Task: estimate the r²SCAN result for a free-standing 0.67 nm thick (111) film of Ir in Fm-3m (3 atomic layers, with 7.8 H atoms/nm² adsorbed in an ordered layer on the top face, 300 K, current along [1-21]) (remark: not checked against measurements).
Answer: conductance per unit width in the ballistic limit (Fermi energy shifted by -0.2 eV) 14.5 G₀/nm, conductance per unit width in the ballistic limit (Fermi energy shifted by -0.1 eV) 14.0 G₀/nm, conductance per unit width in the ballistic limit (Fermi energy shifted by +0.1 eV) 13.4 G₀/nm and conductance per unit width in the ballistic limit (Fermi energy shifted by +0.2 eV) 14.3 G₀/nm